First-principles data

* W3Si4Ge2 (Fmm2): DFT-PBE mean Ge–neighbor distance (10 nearest neighbors) 2.679 angstrom
* Mo3Al3SiGe2 (C2, No. 5): DFT (r2SCAN) mean Ge–neighbor distance (10 nearest neighbors) 2.707 angstrom, mean Si–neighbor distance (10 nearest neighbors) 2.692 angstrom